Calculations on orthorhombic strontium molybdate(IV) with AM05+U (remark: doubtful) yield an electronic density of states near the Fermi level (within about 0.2 eV) of 0.394 states/eV per atom.
Calculations on Cr1 F5 Mn1 (C2/c, No. 15) with DFT (PBEsol) yield a formation energy of -2.5 eV per atom.
With DFT (PBEsol), we obtain for K1 O1 Tl1 (C2/m, No. 12) (ε_[010] = -1.2%, uniaxial) an ε(0) of 10.
With DFT (r2SCAN), we obtain for Al1 Co1 Fe2 Sc2 (C2/m, No. 12) a magnetization M of 0.6 μB per atom.
With PET-OMAD-S (machine-learned potential), we obtain for Mo2 W1 (P-1, No. 2) (under an applied pressure of 10 GPa) an average volume per atom of 15 A^3/atom.
With hybrid DFT (HSE06), we obtain for Cd3 Se3 Te2 Zn2 (Cm, No. 8) (uniaxial strain ∥ [100]: -2.25%, transverse dimensions constant) a calculated VBM–CBM gap of 1.5 eV.
With DFT (r2SCAN), we obtain for Cu2 Pb1 Se2 Te1 (Imm2, No. 44) an average volume per atom of 26 A^3/atom.
Calculations on BaSr3O8 (Fmmm) (-3% uniaxial strain along [001]) with DFT (PBEsol) yield an average volume per atom of 15 A^3/atom.
Calculations on Rb1 Te1 (P-62m, No. 189) (under an applied pressure of 0.5 GPa) with GLLB-SC yield a CBM effective mass of 0.27 m₀.
Calculations on Al3 Ni1 Pt2 (R3m, No. 160) with r2SCAN+rVV10 yield a calculated VBM–CBM gap of 0.0 eV.
Calculations on C10H12N4O5S (P1, No. 1) with DFT (LDA) (remark: doubtful) yield a CBM effective mass of 6.67 m₀.
With DD-PBE0, we obtain for SrC2 (C2/m) a calculated VBM–CBM gap of 4.7 eV.